Formula  Space group  Case  Method  Remark  Result
Ga3Al2N4Sb  R3m  -  r2SCAN+D3(BJ)  doubtful  near-Fermi-level density of states (DOS, window half-width ≈ 0.2 eV) 0.134 states/eV per atom
BaNiRhP2  I-4m2, no. 119  -  DFT (r2SCAN)  -  near-Fermi-level density of states (DOS, window half-width ≈ 0.2 eV) 0.786 states/eV per atom
Sn2HfS3Se3  P3m1, no. 156  -  HSE06+D3(BJ)  -  ΔE_f -0.91 eV/atom
L12 TiCo3  Pm-3m, no. 221  +1.5% biaxial strain in the (001) plane  DFT (r2SCAN)  doubtful  mass density 8.052 g/cm³; mean nearest-neighbor separation 2.524 Å; shortest bond length from Ti to its first coordination sphere 2.524 Å; largest Ti–ligand distance in the first coordination shell 2.574 Å; ε_⊥ (normal to the (001) plane) -2.487 %
CdAlBiS  R3m, no. 160  -  MS-PBEl  -  ΔE_f -0.31 eV/atom
Pb3Sn2S4Se  R3m, no. 160  -  DFT (r2SCAN)  doubtful: the cell's symmetry or starting geometry may have kept it from a lower structure  c-axis length 51.54 Å; shortest bond length from S to its first coordination sphere 2.921 Å; largest S–ligand distance in the first coordination shell 2.990 Å
InB5P6  R3, no. 146  -  DFT (PBEsol)  -  hole eff. mass (directional harmonic avg.) 0.354 m0; Voigt–Reuss–Hill shear modulus 107.4 GPa; aggregate Young's modulus Y (VRH) 255.4 GPa; second-order elastic constant C11 295.8 GPa; second-order elastic constant C12 75.53 GPa
Y7InO12  Pm, no. 6  -  r2SCAN+rVV10  -  CBM effective mass 0.88 m0